Simulation summary

formula; case; theory; shortest B–S separation, defect charge +3 [Å]; B displacement from the ideal lattice site, charge state +3 [Å]; shortest B–S separation, defect charge +1 [Å]; B displacement from the ideal lattice site, charge state +1 [Å]; shortest B–Cd separation, defect charge -1 [Å]; B displacement from the ideal lattice site, charge state -1 [Å]
wurtzite CdS; B-for-S substitution; DD-RSH-CAM; 1.84; 2.73; 1.83; 2.94; 2.27; 0.06